First-principles data

- AgFeSe2 in P-4m2: DFT (r2SCAN) magnetization M 0.00 μB/atom
- Cl2InTl in P21/m: r²SCAN+rVV10 magnetization M 0.00 μB/atom
- Cs2Po6Tl in I4/mmm: r²SCAN+rVV10 magnetization M 0.00 μB/atom
- AlGaO3 in Pnma: DFT (r2SCAN) magnetization M 0.00 μB/atom
- LaO in P4/nmm: vdW-DF3-opt2 magnetization M 0.00 μB/atom
- MgPtSn in R-3m: DFT (r2SCAN) magnetization M 0.00 μB/atom
- B3MoV in Cmcm: DFT (r2SCAN) magnetization M 0.00 μB/atom
- elpasolite Cs2LiYCl6 in Fm-3m: r²SCAN+rVV10 magnetization M 0.00 μB/atom
- F4Li4MnO in P4/nmm: r²SCAN+U magnetization M 0.00 μB/atom
- RhTe3 in Pnma: r²SCAN+D4 magnetization M 0.00 μB/atom
- Br2Cl2Th in C2/m: r²SCAN+D4 magnetization M 0.00 μB/atom
- AsCuZn in F-43m: r²SCAN+rVV10 magnetization M 0.00 μB/atom
- Ca2HoO6Ta in P21/c: DFT (r2SCAN) (remark: 4f moments left out) magnetization M 0.00 μB/atom
- K4O12SrU3 in Im-3m: r²SCAN+rVV10 magnetization M 0.00 μB/atom
- RhRuTc6 in P3m1: DFT (r2SCAN) magnetization M 0.00 μB/atom
- LaCoGe2Si in I4mm: DFT (r2SCAN) magnetization M 0.00 μB/atom
- beta-OsP4 in P-1: DFT (r2SCAN) magnetization M 0.00 μB/atom
- As2In2Sr in P63/mmc: hybrid DFT (HSE06) magnetization M 0.00 μB/atom
- Ba3F4Sb in Pbam: r²SCAN+rVV10 magnetization M 0.00 μB/atom
- B2O9Si3 in C2: r²SCAN+rVV10 magnetization M 0.00 μB/atom
- rhombohedral O3PbZr in R3m: DFT (PBEsol) magnetization M 0.00 μB/atom
- AsZn in F-43m: r²SCAN+rVV10 magnetization M 0.00 μB/atom
- CaMg2Pt2 in P4/mmm: DFT (r2SCAN) magnetization M 0.00 μB/atom
- Au3Cs in P6/mmm: DFT (PBE) magnetization M 0.00 μB/atom
- Rb2Ge2O5 in Cc: r²SCAN+rVV10 magnetization M 0.00 μB/atom
- Lu2Br2Cl in C2/m: HSE06+D3 magnetization M 0.00 μB/atom
- CaMg2 in Fd-3m: DFT (r2SCAN) magnetization M 0.00 μB/atom
- Li4SrSb2 in R-3m: r²SCAN+rVV10 magnetization M 0.00 μB/atom
- K22O21Si10 in P1: DFT (r2SCAN) magnetization M 0.00 μB/atom
- Ba3Hg2O5 in P-3m1: r²SCAN+rVV10 magnetization M 0.00 μB/atom
- Cd2Hg in I4/mmm: DFT (r2SCAN) magnetization M 0.00 μB/atom
- CaIn2 in P63/mmc: DFT (r2SCAN) magnetization M 0.00 μB/atom